Calculated properties

Y2Pt2Au [Immm] by r2SCAN+rVV10 → computed E_gap 0.00 eV
Nb6WZn [I4/mmm] by DFT (r2SCAN) → phonon-induced electrical resistivity parallel to the basal plane at 300 K 43.70 uOhm cm, c-axis electron-phonon resistivity at 300 K 67.42 uOhm cm, e-ph coupling constant 1.124, electron mean free path at 300 K 1.952 nm
Ta2ZrVN4 [P4mm] by DFT (r2SCAN) (remark: not the ground state; doubtful) → computed E_gap 0.00 eV
Ta2Nb2AsN3 [Pmm2] by PET-OMat-S (machine-learned potential) (remark: without LO-TO splitting) → highest-frequency Γ mode without LO–TO splitting 539 cm-1
CsCl2 [C2/m] by DFT (PBEsol) → cell volume per atom 37.6 Å^3/atom
W2Ta2S7Se [P3m1] by HSE06+D3(BJ) → DOS near EF (about ±0.4 eV) 0.274 states/eV per atom
Al3NPAs [Imm2], at 7.5 GPa by hybrid DFT (HSE06) → computed E_gap 1.37 eV
ScPtPdZn [I-4m2] by DFT (PBEsol) → B0 161 GPa
NbZn2Ga [P4/mmm], ε = -2.25% along [100], all other strain components zero by LAK → DOS near EF (about ±0.2 eV) 0.188 states/eV per atom, average band velocity magnitude at EF 8.273 10⁵ m/s
MgInCu4 [F-43m] by DFT (r2SCAN) → formation energy per atom -0.12 eV per atom
R-Nb2O5 by HISS (remark: without LO-TO splitting) → highest-frequency Γ mode without LO–TO splitting 861 cm-1 [measured: highest zone-centre phonon 995 cm⁻¹ (N, 298 K)]
Ca2Fe2Ge2C [C2/m] by DFT (LDA) → DOS near EF (about ±0.2 eV) 0.454 states/eV per atom
PdIn2 [Fm-3m] by DFT (PBEsol) → B0 91 GPa
Y2PtTe [R-3m] by GAM → DOS near EF (about ±0.2 eV) 0.570 states/eV per atom, average band velocity magnitude at EF 3.500 10⁵ m/s, ħω_p (directional average) 2.857 eV, basal-plane Drude plasma energy ħω_p 2.577 eV, intraband plasma frequency ωp (E ∥ c) 3.348 eV, orientation-averaged ρλ product 25.63 10⁻¹⁶ Ω m²
TaWN2 [P-6] by DFT (r2SCAN) → formation energy per atom -0.78 eV per atom
Zn2SnSe4 [I-4], under 1.5 GPa by r2SCAN+D3(BJ)-ATM → computed minimum direct band gap 1.308 eV
Ba3PCl3 [Pm-3m] by BEEF-vdW → lowest q = 0 optical phonon frequency ν_opt (minus sign if imaginary) 42.17 cm-1
B6Ge [R-3m] by DFT (r2SCAN) → computed E_gap 0.00 eV
Ca2Ge3 [C2/m] by DFT (PBEsol) → lowest q = 0 optical phonon frequency ν_opt (minus sign if imaginary) -74.64 cm-1
ScIr2CuB2 [Cmmm] by DFT (r2SCAN) → ρ 11.52 g/cm3, average nearest-neighbor distance ⟨dNN⟩ 2.293 angstrom, a-axis lattice constant 5.384 angstrom, b lattice parameter 8.604 angstrom, lattice parameter c 3.202 angstrom, average of the 4 shortest interatomic distances from the Cu site 2.180 angstrom
V4CN3 [Cmm2], cell parameters taken from Ta4CN3 by DFT (PBEsol) → e-ph coupling constant 0.540, electron mean free path at 300 K 1.680 nm
MoAl2 [Pmmn] by hybrid DFT (HSE06) → cell volume per atom 15.3 Å^3/atom
Al2BAs3 [Imm2], +1% isotropic strain within the (100) plane by PBEsol+D3 → E_strained − E_unstrained 2.476 meV per atom, mean in-plane normal stress in the tension-positive convention 2.114 GPa
IrCuAl4 [C2/m] by MS0 → cell volume per atom 14.0 Å^3/atom
Cd2Mg2S3Se [Pmm2] by PET-MAD-S 1.6 (machine-learned potential) → formation energy per atom -1.22 eV per atom
Ba3Sc4O9 [R-3], +4.5% equibiaxial strain in (11-20), other strain components zero by hybrid DFT (HSE06) → computed minimum direct band gap 4.874 eV
ordered Cs0.75K0.25H [Pm-3m] by DFT (r2SCAN) → direction-averaged optical dielectric constant 2.800, orientationally averaged refractive index in the long-wavelength limit 1.673, birefringence Δn (ne − no) 0.000
In4PAsSb2 [P3m1] by AM05 → formation energy per atom -0.10 eV per atom
CdZnSi2As4 [I-4] by hybrid DFT (HSE06) (remark: without LO-TO splitting) → highest-frequency Γ mode without LO–TO splitting 401 cm-1
Sr2CaBN3 [P4/mmm] by RPA@r2SCAN → formation energy per atom -1.08 eV per atom
TaRu3Al2 [P4/mmm] by DFT (LDA) → cell volume per atom 13.8 Å^3/atom
TiTa2C2 [Immm] by HSEsol → Debye temperature derived from elastic moduli 488.9 K